compound	space group	system	theory	remark	substitutional energy [eV]
UNCl (uranium nitride chloride)	P4/nmm	La-on-U substitution, 1/8 substitution	r2SCAN	doubtful: the cell isn't fully relaxed	-1.2